Nb2WCrN4 (Amm2, orthorhombic), +2% biaxial strain parallel to (001) by DFT (PBE) → net moment 0.21 μB/atom